According to r2SCAN, N₃Nb₄O₅ (space group No. 8) has a density of 5.08 g/cm^3, a decomposition energy ΔE_d (compound minus competing phases) of 64 meV atom⁻¹, an energy of cohesion of 6.66 eV/atom and a density of states at the Fermi energy of 0.07 per eV per atom. At the r²SCAN+U+rVV10 level, copper oxide (Cu₁₅O₈) (space group No. 12) shows a density of 6.06 g/cm^3 and a density of states at the Fermi energy of 0.382 per eV per atom. According to r²SCAN+rVV10, AgCsKNbS₄ (space group No. 43) has a density of 3.51 g/cm^3 and an energy of cohesion of 4.16 eV/atom. According to r²SCAN+rVV10, ZnBe3Te4 (space group P3m1) has a density of 5.25 g/cm^3, a decomposition energy ΔE_d (compound minus competing phases) of 28 meV atom⁻¹ and an energy of cohesion of 3.37 eV/atom. According to r2SCAN, antiperovskite AsMg₃N has a density of 3.62 g/cm^3, a decomposition energy ΔE_d (compound minus competing phases) of -35 meV atom⁻¹ and an energy of cohesion of 3.45 eV/atom. According to r2SCAN, C₆N₃Ta₈ (space group No. 162) has a density of 13.39 g/cm^3, a decomposition energy ΔE_d (compound minus competing phases) of 62 meV atom⁻¹, an energy of cohesion of 8.06 eV/atom and a density of states at the Fermi energy of 0.20 per eV per atom. According to r²SCAN0, RbCa23Zr3TaO32 (space group Cm) has a density of 3.78 g/cm^3 and a decomposition energy ΔE_d (compound minus competing phases) of 31 meV atom⁻¹. At the r2SCAN level, AcPd2 (space group Cmcm) shows a density of 10.69 g/cm^3, a decomposition energy ΔE_d (compound minus competing phases) of 29 meV atom⁻¹, an energy of cohesion of 4.72 eV/atom and a density of states at the Fermi energy of 0.45 per eV per atom.